Computed values

Q: What does HSE06 on r2SCAN geometries give for an In atom (bonded to 4 O; 3.83 Å from the defect) at an O vacancy holding one H (charge -1; as H on metal; the missing O was bonded to 1 In, 1 Ga and 1 Zn; nearest metals Ga at 1.8 Å, Zn at 1.9 Å, Zn at 2.5 Å, In at 2.7 Å and Ga at 3.6 Å) in a-In–Ga–Zn–O with cation ratio In:Ga:Zn = 2:1:2 (remark: such values missed their lab check, which had only other elements; a learned potential made the glass; it may ionize in a larger cell; metals trap two of the electrons, and in HSE06 such forms are almost never as stable as charge +1)?
A: The quadrupole coupling C_Q of ¹¹⁵In is 231 MHz.

Q: What does HSE06 on r2SCAN geometries give for an In atom (with a share of the trapped electrons; neighbours O at 2.08, 2.26 and 2.45 Å; H at 2.03 Å; nearest metal Ga at 2.71 Å; 1.5 Å from the defect) at an O vacancy with one H 2.7 Å away (charge -1; as H on metal; the missing O was bonded to 2 In and 1 Ga; the metals nearest to the vacant site are In at 1.5 Å, Ga at 1.7 Å, In at 2.9 Å, Zn at 3.2 Å and In at 3.3 Å) in amorphous In-Ga-Zn oxide (In:Ga:Zn = 3:1:1) (remark: such values missed their lab check, which had only other elements; a learned potential made the glass; metals trap two of the electrons, and in HSE06 such forms are almost never as stable as charge +1; includes a lasting rearrangement of the glass)?
A: The quadrupole coupling C_Q of ¹¹⁵In is -539 MHz and the field-gradient asymmetry η is 0.42.

Task: estimate the r2SCAN meta-GGA result for a nearest-neighbor Sn(In)–Zn(Ga) pair in CuAu-type In₀.₅Ga₀.₅As (net charge 0 e, In/Ga ordering on alternate (001) planes, unlike the near-random real alloy).
Answer: Bader charge of As (one atom 1.5 Å from the defect's centre) -0.67 e, Bader charge of As (one atom 3.2 Å from the defect's centre) -0.70 e, Bader charge of As (mean over 2 atoms 3.3 Å from the defect's centre) -0.69 e, Bader charge of As (one atom 3.4 Å from the defect's centre) -0.68 e, Bader charge of In (mean over 2 atoms 3.6 Å from the defect's centre) 0.70 e and Bader charge of Ga (mean over 2 atoms 3.6 Å from the defect's centre) 0.68 e

Q: What does rev-vdW-DF2 give for the reaction Al(CH3)2* + MoO2I2* → Al(CH3)2I* + MoO2I* on Mo(111) (remark: this method missed its lab check; a bond is so stretched that an adsorbate may be little more than its pieces; the barrier may be far too high, as the path may not begin at the reactant's lowest pose; the path's real top is probably higher; only an estimate, as no saddle converged)?
A: The activation barrier from the separately adsorbed reactants is 1.55 eV.

Task: estimate the LAK ΔSCF on r2SCAN geometries result for the O atom (of those within 4 Å) whose 1s level changes most at an O vacancy (charge +2) in a-In–Ga–Zn–O with cation ratio In:Ga:Zn = 5:1:3 (remark: not checked against measurements; a learned potential made the glass; without the cell's charged background, about 0.2 eV higher per unit of positive charge; some sites aren't minima in HSE06; some sites include a lasting rearrangement of the glass).
Answer: core-level O 1s binding-energy shift (relative to its element's mean in the defect-free film, mean over 27 sites) 0.21 eV, core-level O 1s binding-energy shift (relative to its element's mean in the defect-free film, lowest of 27 sites) -0.76 eV, core-level O 1s binding-energy shift (relative to its element's mean in the defect-free film, highest of 27 sites) 1.07 eV, core-level O 1s binding-energy shift (relative to its element's mean in the defect-free film, mean over the 6 sites where it's bonded to 2 In and 2 Zn) 0.43 eV and core-level O 1s binding-energy shift (relative to its element's mean in the defect-free film, mean over the 5 sites where it's bonded to 3 In and 1 Zn) 0.39 eV

Task: estimate the r2SCAN molecular dynamics result for the recoil ejection of O from the surface of bare anatase TiO2(101) (1.16 nm² slab at 0 K, outermost O with 2 bonds to substrate Ti, launched at 9.947 eV along the outward normal, single run).
Answer: gain in potential energy (at 5.09 fs) 2.04 eV, gain in potential energy (at 11.2 fs) 5.01 eV, gain in potential energy (at 18.98 fs) 6.40 eV, gain in potential energy (at 26.69 fs) 7.11 eV, gain in potential energy (at 37.64 fs) 7.69 eV and gain in potential energy (at 52.86 fs) 8.10 eV

Q: What does r2SCAN on HSE06 geometries give for Pd(Zr) in monoclinic ZrO₂ (P2₁/c, #14) (charge +1, spin 1/2, about C1 symmetry, nucleus: Zr with 7 O at 2.04 to 2.30 Å, 4.78 Å from the atom with the most spin) (remark: not checked against measurements; a lower, rearranged state exists)?
A: The quadrupole coupling eQVzz/h of ⁹¹Zr is -27.7 MHz.

Q: What does rev-vdW-DF2//r2SCAN+rVV10 give for the etch step (*Si)(*SiF)SiF2 + Cl(g) → (*Si)SiClF2 + *SiF• (Cl• breaking the Si-Si chain bond; once the site has reacted with 1 F2) on Si(110), with one F on each top Si atom (1.25 nm² cell) (remark: not checked against measurements; without the halogen atom's spin-orbit coupling)?
A: The reaction energy (from the separated reactants to the product) is -1.76 eV.

Q: What does a collision-limit estimate on ωB97M-V//PBE0-D3(BJ) give for the gas-phase reaction TaCl5(AsH3) → TaCl5 + AsH3 (remark: not checked against measurements)?
A: The log10 of an upper bound on the high-pressure rate constant in s⁻¹ (200 °C) is 12.3.

Q: What does transition-state theory with Eckart tunneling on CCSD(T)//ωB97X-D3(BJ) give for the gas-phase formation of Hf(CH₃CH₂O)Cl₃ and HCl from HfCl₄ and CH₃CH₂OH by protonolysis (remark: the same calculation in ωB97M-V missed its lab check on rates; its basis overbinds saddles with such heavy atoms, so the barrier is probably too low)?
A: The log10 of the rate constant in cm³ molecule⁻¹ s⁻¹ (100 °C, high-pressure limit) is -13.3, the log10 of the rate constant in cm³ molecule⁻¹ s⁻¹ (200 °C, high-pressure limit) is -13.5, the log10 of the rate constant in cm³ molecule⁻¹ s⁻¹ (300 °C, high-pressure limit) is -13.6 and the log10 of the rate constant in cm³ molecule⁻¹ s⁻¹ (400 °C, high-pressure limit) is -13.6.

Q: What does rev-vdW-DF2 give for an adlayer of MeCp on Al-terminated D023-ZrAl3(110) (supercell area of 2.45 nm²)?
A: The work function (2.9 per nm²) is 3.79 eV, the mean Bader charge per adsorbate (2.9 per nm²) is -0.80 e, the work function (4.1 per nm²) is 3.98 eV, the mean Bader charge per adsorbate (4.1 per nm²) is -0.73 e, the work function (4.5 per nm²) is 3.67 eV and the mean Bader charge per adsorbate (4.5 per nm²) is -0.79 e.

Task: estimate the HSE06 on r2SCAN geometries result for H_i at the core of the mixed threading dislocation with b = 1/3⟨11-23⟩ in hexagonal AlN (P6₃mc, #186) (b = 1/3⟨11-23⟩, line direction [0001], slip plane (11̄00), lowest-energy core found, one defect every 10.0 Å along the line) (remark: the same calculation in r2SCAN missed its lab check in Si; may not be converged with the cell's size).
Answer: binding energy to the dislocation (positive if they attract, Fermi level 1.35 eV above the valence band) 2.25 eV and binding energy to the dislocation (positive if they attract, Fermi level 4.15 eV above the valence band) 2.21 eV